Crystal  System  Method  Remark  Result
bare Cu(100)  ordered monolayer of the alcohol C18H38O (R-OH → RO* + ½ H2, R = octadecyl)  optB88-vdW on rev-vdW-DF2 geometries  this kind of calculation missed its lab check  most favourable monolayer density in terms of energy per molecule (of 3.94, 4.51 and 5.26) 5.26 molecules/nm²
clean aluminum (111) surface  ordered monolayer of the phosphonic acid C4H11O3P (R-PO(OH)2 → RPO3H* + ½ H2, R = butyl)  optB88-vdW on rev-vdW-DF2 geometries  this kind of calculation missed its lab check  most favourable monolayer density in terms of energy per molecule (of 3.63, 4.15 and 4.84) 4.15 molecules/nm²
bare rutile SnO2(110)  ordered monolayer of the thiol C12H23F3S (R-SH → RS* + H*, R = 12,12,12-trifluorododecyl, H* on a surface anion)  r2SCAN+rVV10 on rev-vdW-DF2 geometries  this kind of calculation missed its lab check; sensitive to the slab's thickness  most favourable monolayer density in terms of energy per molecule (of 2.33, 3.11 and 4.66) 2.33 molecules/nm²
clean nickel (111) surface  ordered monolayer of the phosphonic acid C10H6F17O3P (R-PO(OH)2 → RPO3H* + ½ H2, R = 1H,1H,2H,2H-perfluorodecyl)  optB88-vdW on rev-vdW-DF2 geometries  this kind of calculation missed its lab check  most favourable monolayer density in terms of energy per molecule (of 2.4, 2.75 and 3.21) 3.21 molecules/nm²